Computed values

1. gas-phase electron-impact dissociative ionization e + Co(CF3)(CO)4 → Co(CO)4⁺ + CF3 + 2e: ωB97M-V//ωB97X-D3(BJ) (remark: not checked against measurements; a ground state's spin is unsure) thermochemical threshold energy at 0 K 9.21 eV
2. polar dissociation channel e⁻ + LaCl3(THF)(g) → LaCl2(THF)⁺(g) + Cl⁻(g) + e⁻, thf: tetrahydrofuran: PBE0-D3(BJ)//ωB97X-D3(BJ) (remark: not checked against measurements) thermochemical threshold energy at 0 K 6.90 eV
3. the gas-phase ion-pair formation e⁻ + ScCl3(NHMe2) → ScCl3⁻ + HNMe2⁺ + e⁻: CCSD(T)//ωB97X-D3(BJ) (remark: not checked against measurements) thermochemical threshold energy at 0 K 8.50 eV
4. gas-phase dissociative electron attachment e⁻ + GaMe3(OMe2) → GaMe2(OMe2)⁻ (as loosely held pieces) + CH3: CCSD(T)//ωB97X-D3(BJ) (remark: not checked against measurements) thermochemical threshold energy at 0 K 2.59 eV